| Crystal | Space group | Method | Onset of direct absorption at 1 per μm [eV] | Calculated onset above band gap [eV] | Onset of direct absorption at 10 per μm [eV] | Direct absorption at 589 nm [per μm] | Efficiency of an ideal solar cell 0.5 μm thick by direct absorption [%] |
|---|---|---|---|---|---|---|---|
| C12H19N5O2 | P-1 | r²SCAN+rVV10 shifted to the HSE06 gap | 3.56 | 0.04 | 3.62 | 0.00 | 1.0 |